Simulation summary

We ran PBE+D4 on Sr2AlSbO6 in Fm-3m (+2.25% uniaxial strain along [110], other dimensions held) and found that its calculated bandgap energy is 1.17 eV.
We ran PBE on Al5CoWTi in P4/mmm and found that its ρ_calc is 6.001 g cm⁻³, its ⟨d_NN⟩ is 2.655 angstrom, its a-axis lattice constant is 3.755 angstrom, its c-axis length is 8.350 angstrom and its average nearest-neighbor distance at the 12-coordinate W site is 2.789 angstrom.
When 3R-MoS2 in R3m (-0.75% biaxial strain in the (0001) plane) is calculated with PBE+D3(BJ), the softest optical mode frequency at q = 0 (negative if unstable) is 288.1 cm-1.
When Ge-III (+0.75% uniaxial strain along [110]) is calculated with HSE06 (remark: doubtful: the step to a band edge, which was taken from another method's bands, may not hold here), the calculated direct band gap is 0.685 eV.